AlGa<sub>7</sub>Sb<sub>8</sub> (F-43m, #216), Ga 2p3/2 XPS peak
functional: DFT-HSE06
E<sub>B</sub> measured from E<sub>VBM</sub>: 1113.89 eV

Ba<sub>2</sub>SeS (I4<sub>1</sub>/amd, #141)
functional: r2SCAN and r2SCAN+rVV10
optical dielectric constant: 4.61
ionic dielectric constant ε<sub>ion</sub>: 7.98
optical refractive index: 2.15
linear birefringence: 0.000
reflectance in the transparent region below the gap: 0.133
electronic polarizability α<sub>e</sub>: 17.9 Å³ per formula unit

Ag<sub>2</sub>SrO<sub>4</sub> (I4<sub>1</sub>/a, #88)
functional: DFT-r2SCAN
rms displacement of Ag along c at 298 K: 0.061 angstrom
root-mean-square displacement of silver perpendicular to the c axis at 298 K: 0.075 angstrom
rms displacement of Sr along c at 298 K: 0.079 angstrom
root-mean-square displacement of strontium perpendicular to the c axis at 298 K: 0.085 angstrom
rms displacement of O along c at 298 K: 0.076 angstrom
root-mean-square displacement of oxygen perpendicular to the c axis at 298 K: 0.094 angstrom

titanite-type CaSi2O5 (C2/c)
functional: DFT-r2SCAN
mean phonon frequency ⟨ω⟩ for Ca atoms: 245 cm⁻¹
mean phonon frequency ⟨ω⟩ for Si atoms: 541 cm⁻¹
mean phonon frequency ⟨ω⟩ for O atoms: 540 cm⁻¹

AlCuP<sub>2</sub>Se<sub>6</sub> (R3, #146)
functional: r2SCAN+rVV10
average on-site force constant of Cu: 80 N/m
average on-site force constant of Al: 108 N/m
average on-site force constant of P: 288 N/m
average on-site force constant of Se: 132 N/m

NdTlS<sub>2</sub> (R-3m, #166)
functional: DFT-HSE06
optical dielectric constant: 6.36
optical refractive index: 2.52
linear birefringence: 0.058
reflectance in the transparent region below the gap: 0.187
electronic polarizability α<sub>e</sub>: 16.9 Å³ per formula unit

SnCo<sub>3</sub>Ge<sub>2</sub> (P6/mmm, #191)
functional: PBEsol+SOC
plasma energy ħω_p along a: 2.5 eV
ħω_p,c: 7.9 eV

In<sub>4</sub>CdP<sub>4</sub>S (R3m, #160)
functional: r2SCAN and r2SCAN+rVV10
remark: signs depend on the cell's orientation
electronic EO coefficient r<sub>33</sub>^el: -3.94 pm/V
electronic EO coefficient r<sub>22</sub>^el: 2.87 pm/V
electronic EO coefficient r<sub>51</sub>^el: 2.00 pm/V
electronic EO coefficient r<sub>13</sub>^el: 1.95 pm/V

ScSrAsH<sub>2</sub> (Cmcm, #63), 600 K
functional: DFT-r2SCAN
cubic force at classical thermal amplitudes (% of harmonic): 26
percent 4-phonon contribution to τ⁻¹ of heat-carrying phonons: 14
percentage of κ<sub>lat</sub> carried by phonon coherences: 5

AlPO<sub>4</sub> (I-4, #82), conduction electrons
functional: HSE06+SOC
thermoelectric power at 900 K and a carrier density of 1e+18 cm⁻³: -562 uV/K
thermoelectric power at 900 K and a carrier density of 1e+19 cm⁻³: -365 uV/K
thermoelectric power at 900 K and a carrier density of 1e+20 cm⁻³: -178 uV/K

SnAg<sub>2</sub>Te<sub>2</sub>S (Cmc2<sub>1</sub>, #36), positive charge carriers (holes)
functional: HSE06+SOC
thermoelectric power at 600 K and a carrier density of 1e+18 cm⁻³: 398 uV/K
thermoelectric power at 600 K and a carrier density of 1e+19 cm⁻³: 454 uV/K
thermoelectric power at 600 K and a carrier density of 1e+20 cm⁻³: 259 uV/K
thermoelectric power at 600 K and a carrier density of 1e+21 cm⁻³: 77 uV/K

NiTiAs (Pnma, #62)
functional: DFT-r2SCAN
Δ<sub>SC</sub>: 0.062 meV
λ<sub>L</sub>: 110 nm
superconducting coherence length: 460 nm
phonon-enhanced Sommerfeld coefficient: 6.5 mJ/(K² mol of formula units)
sum of the spin-up and spin-down DOS at the Fermi energy: 0.65 per eV per atom
Drude plasma energy: 2.1 eV